Formula & Case & Functional & Remark & Bader topological charge of Kr [e] & Displacement of the most displaced atom of the amorphous host [angstrom] & Strain energy of the glass network [eV] & Strain energy remaining after removal of the gas [eV] \\
\hline
glassy SnO$_{2}$ & one Kr atom, at rest in the lowest-energy site of one cell, centered 1.43 Å from the nearest atom of the pristine glass, shortest contact Kr–O 2.61 Å & r2SCAN+rVV10 & a learned potential made the glass; bonds of the glass change & 0.04 & 1.26 & 1.42 & 0.04 \\
glassy HfAl$_{2}$O$_{5}$ & one Kr atom, at one cell's bottleneck, in a ring of 4 Al, 2 Hf and 6 O atoms, centred 1.14 Å from the nearest atom of the undisturbed glass, closest contact Kr to O 2.47 Å, at the transition state & r2SCAN+rVV10 & a learned potential made the glass; bonds of the glass change; one of the path's saddles is unconfirmed, so the barrier may be too low; a lower path may be missing & 0.01 & 2.14 & 4.42 & 0.72 \\